| compound | case | theory | remark | result |
|---|---|---|---|---|
| initially unpassivated gold (100) surface with iodine adsorbed to an areal density of 11.9 atoms/nm² | surface area of 1.34 nm² per cell | r2SCAN+rVV10 | a lower structure may exist; a rebuilt layer, which a real surface needn't reach | average Bader charge before modification on lifted surface Au bonded to 4 added I -0.05 e; average Bader atomic charge after the modification, for lifted surface Au bonded to 4 of the added I 0.15 e |
| initially clean (100) surface of ZrN after 2.4 N per nm² have each been replaced by 3 F | surface area of 0.84 nm² per cell | r2SCAN+rVV10 | - | avg. Bader partial charge prior to modification, surface Zr binding 1 added F 1.99 e; Q_Bader (mean, after modification) of surface Zr bonded to 1 added F 2.09 e; starting mean length of the surviving Zr–N back bonds at surface Zr to which 1 added F will be bonded 2.264 angstrom; avg. Zr-N back bond length, modified surface, intact bonds, surface Zr with 1 added F 2.279 angstrom |
| initially bare Ag(111), after adsorbing 13.9 F per nm² | 0.86 nm² cell | r2SCAN+rVV10 | a rebuilt layer, which a real surface needn't reach | average Bader charge before modification on lifted surface Ag bonded to 3 added F -0.01 e; average Bader atomic charge after the modification, for lifted surface Ag bonded to 3 of the added F 0.56 e; initial (pre-modification) average length of the surviving Ag–Ag back bonds of a lifted surface Ag that gains 3 F from the added atoms 2.881 angstrom; average length of the intact Ag–Ag back bonds after surface modification, for a lifted surface Ag bonded to 3 added F 2.963 angstrom |
| HBr-treated MoO3(010) (alpha phase, bare before treatment, 5.4 molecules adsorbed per nm²) | surface area of 1.29 nm² per cell | r2SCAN+rVV10 | a rebuilt layer, which a real surface needn't reach; the slab may be too thin | average Bader charge before modification on lifted surface Mo bonded to 1 added Br 2.80 e; average Bader atomic charge after the modification, for lifted surface Mo bonded to 1 of the added Br 2.60 e; ⟨d(Mo–O)⟩ before modification (unbroken back bonds, lifted surface Mo bound to 1 added Br) 1.959 angstrom; d_avg of uncleaved molybdenum–oxygen back bonds once the surface is modified (lifted surface Mo carrying 1 added Br) 1.838 angstrom |
| TiSi2(C54)(001), rearranged from the bare surface, at 0.6 adsorbed I per nm² | surface area of 1.57 nm² per cell | r2SCAN+rVV10 | - | avg. Bader partial charge prior to modification, surface Ti binding 1 added I 1.18 e; Q_Bader (mean, after modification) of surface Ti bonded to 1 added I 1.23 e; average length of intact back bonds to Si and Ti before modification, for surface Ti that bonds to 1 added I 2.660 angstrom; average intact back-bond distance to Si and Ti on the modified surface, for surface Ti coordinated by 1 added I 2.723 angstrom |
| fluorinated MgO(111), with 13.1 bridging F per nm², after adsorbing 4.4 HF per nm² | 0.92 nm² cell | r2SCAN+rVV10 | a rebuilt layer, which a real surface needn't reach | average Bader charge before modification on lifted surface O bonded to 1 added H -1.73 e; average Bader atomic charge after the modification, for lifted surface O bonded to 1 of the added H -1.44 e; ⟨d(O–Mg)⟩ before modification (unbroken back bonds, lifted surface O bound to 1 added H) 2.101 angstrom; d_avg of uncleaved oxygen–magnesium back bonds once the surface is modified (lifted surface O carrying 1 added H) 1.928 angstrom |
| initially bare 4H-SiC(11-20), after adsorbing 14.9 HCl per nm² | 1.07 nm² cell | r2SCAN+rVV10 | a rebuilt layer, which a real surface needn't reach | avg. Bader partial charge prior to modification, surface C binding 1 added H -2.82 e; Q_Bader (mean, after modification) of surface C bonded to 1 added H -2.22 e; starting mean length of the surviving C–Si back bonds at surface C to which 1 added H will be bonded 1.843 angstrom; avg. C-Si back bond length, modified surface, intact bonds, surface C with 1 added H 1.869 angstrom |
| F-covered HfN(100) at a coverage of 14.7 F atoms/nm², starting from the clean surface | surface area of 0.81 nm² per cell | r2SCAN+rVV10 | a rebuilt layer, which a real surface needn't reach; r2SCAN+rVV10's magnetism here may be an artefact | average Bader charge before modification on lifted surface Hf bonded to 6 added F 2.04 e; average Bader atomic charge after the modification, for lifted surface Hf bonded to 6 of the added F 2.84 e; ⟨d(Hf–N)⟩ before modification (unbroken back bonds, lifted surface Hf bound to 6 added F) 2.263 angstrom; d_avg of uncleaved hafnium–nitrogen back bonds once the surface is modified (lifted surface Hf carrying 6 added F) 2.543 angstrom |
| Ge(100)-(2×1), with one Cl on each dimer atom, after adsorbing 18.8 O per nm² | 1.28 nm² cell | r2SCAN+rVV10 | a rebuilt layer, which a real surface needn't reach | average Bader charge before modification on lifted surface Ge bonded to 3 added O 0.41 e; average Bader atomic charge after the modification, for lifted surface Ge bonded to 3 of the added O 2.40 e |
| α-quartz SiO2(0001) carrying 9.7 F/nm², where 2.8 O/nm² were each replaced by 2 F | surface area of 1.44 nm² per cell | r2SCAN+rVV10 | - | avg. Bader partial charge prior to modification, surface Si binding 1 added F 3.37 e; Q_Bader (mean, after modification) of surface Si bonded to 1 added F 3.39 e; starting mean length of the surviving Si–O back bonds at surface Si to which 1 added F will be bonded 1.610 angstrom; avg. Si-O back bond length, modified surface, intact bonds, surface Si with 1 added F 1.602 angstrom |
| initially unpassivated rhodium (111) surface with bromine adsorbed to an areal density of 16.1 atoms/nm² | surface area of 0.75 nm² per cell | r2SCAN+rVV10 | a rebuilt layer, which a real surface needn't reach; r2SCAN+rVV10's magnetism here may be an artefact | avg. Bader partial charge prior to modification, surface Rh binding 1 added Br -0.05 e; Q_Bader (mean, after modification) of surface Rh bonded to 1 added Br 0.11 e; average backbond length to Rh before the modification for surface Rh bound to 1 of the added Br (intact backbonds only) 2.667 angstrom; mean Rh–Rh back-bond length after modification, intact back bonds of surface Rh bonded to 1 added Br 2.664 angstrom |
| O-covered InP(110) at a coverage of 12.2 O atoms/nm², starting from the clean surface | surface area of 1.47 nm² per cell | r2SCAN+rVV10 | a rebuilt layer, which a real surface needn't reach | avg. Bader partial charge prior to modification, surface In binding 1 added O 0.92 e; Q_Bader (mean, after modification) of surface In bonded to 1 added O 1.18 e; starting mean length of the surviving In–P back bonds at surface In to which 1 added O will be bonded 2.556 angstrom; avg. In-P back bond length, modified surface, intact bonds, surface In with 1 added O 2.540 angstrom |